Ir₇Sn (Fm-3m) by HSE06 → DOS near EF (about ±0.2 eV) 0.733 states/eV per atom
Zr3NbC4 (Cmmm) by r2SCAN → DOS near EF (about ±0.2 eV) 0.215 states/eV per atom
Pt₄AgTiCu₄ (Pmmm), -3% biaxial strain in the (100) plane by r2SCAN → DOS near EF (about ±0.2 eV) 0.400 states/eV per atom, ΔE vs. the undeformed cell 16.66 meV atom⁻¹, average of the two in-plane principal stresses (tension taken as positive) -6.335 GPa
Au5Cu (Pmmm) by PBEsol → DOS near EF (about ±0.2 eV) 0.283 states/eV per atom, ħω_p (directional average) 8.445 eV, direction-averaged ρλ 8.590 10⁻¹⁶ Ω m²
VRuIrGa (F-43m) by v2-sregTM → DOS near EF (about ±0.2 eV) 0.737 states/eV per atom, average electron speed at the Fermi level 1.656 10⁵ m/s, DOS spin polarization near EF 94.25 %, largest on-site spin moment 0.956 μB
PtTe (R-3m), +0.8% biaxial strain in the (0001) plane by OFR2 → DOS near EF (about ±0.2 eV) 0.475 states/eV per atom, average electron speed at the Fermi level 7.769 10⁵ m/s
BaZnAl3 (I-4m2) by r2SCAN+D4+SOC → DOS near EF (about ±0.2 eV) 0.331 states/eV per atom
L10 VPt by r2SCAN → DOS near EF (about ±0.2 eV) 0.621 states/eV per atom, average electron speed at the Fermi level 4.898 10⁵ m/s
La₂AgIn₃ (P3m1), at 4.5 GPa by PBEsol → DOS near EF (about ±0.2 eV) 0.423 states/eV per atom
ZnSbAs (P3m1), on the lattice of HgSbAs by HSE06 → DOS near EF (about ±0.2 eV) 0.286 states/eV per atom, average electron speed at the Fermi level 8.510 10⁵ m/s
InCuSb (F-43m), on the lattice of AgCuSb by PBEsol (remark: doubtful) → DOS near EF (about ±0.2 eV) 0.386 states/eV per atom, average electron speed at the Fermi level 10.23 10⁵ m/s
In6LuScO2 (Fm-3m), on the lattice of Y6LuScO2 by r2SCAN → DOS near EF (about ±0.2 eV) 0.728 states/eV per atom
NbBSe (R-3m), +0.75% uniaxial strain along [1-100] by rev-vdW-DF2 → DOS near EF (about ±0.2 eV) 0.235 states/eV per atom
BaSrCuGe (R3m) by r2SCAN+SOC → DOS near EF (about ±0.2 eV) 0.671 states/eV per atom, average electron speed at the Fermi level 3.111 10⁵ m/s
Pd₅InGe (P4/mmm) by LDA → DOS near EF (about ±0.2 eV) 0.330 states/eV per atom
Ti₃Si (Pmmn) by HISS → DOS near EF (about ±0.2 eV) 0.462 states/eV per atom
HfTi2S2Se4 (P3m1) by r2SCAN+rVV10 → DOS near EF (about ±0.2 eV) 0.149 states/eV per atom
PdIn (Pm-3m), +0.75% uniaxial strain along [111] by HSE06 → DOS near EF (about ±0.2 eV) 0.265 states/eV per atom, average electron speed at the Fermi level 12.97 10⁵ m/s, ΔE vs. the undeformed cell 0.563 meV atom⁻¹, uniaxial stress (tension positive) 1.281 GPa
La₂Rh₄NiPdB₂ (I4/mmm), +1.5% uniaxial strain along [001] by SCAN+rVV10 → DOS near EF (about ±0.2 eV) 0.195 states/eV per atom
Ag₃Sb (Pmmn), +2.25% biaxial strain in the (010) plane by HSE06 → DOS near EF (about ±0.2 eV) 0.142 states/eV per atom, ΔE vs. the undeformed cell 6.252 meV atom⁻¹, average of the two in-plane principal stresses (tension taken as positive) 2.114 GPa
TaW2CN2 (Amm2) by LDA → DOS near EF (about ±0.2 eV) 0.336 states/eV per atom
Mn₂SnTe₄ (Cmmm) by r2SCAN (remark: not the ground state) → DOS near EF (about ±0.2 eV) 0.278 states/eV per atom, largest on-site spin moment 4.445 μB
MgZr2Rh (P4mm), at 6 GPa by LDA (VWN) → DOS near EF (about ±0.2 eV) 0.490 states/eV per atom, average electron speed at the Fermi level 4.060 10⁵ m/s
CrB-type MoB by LAK → DOS near EF (about ±0.2 eV) 0.428 states/eV per atom, average electron speed at the Fermi level 6.011 10⁵ m/s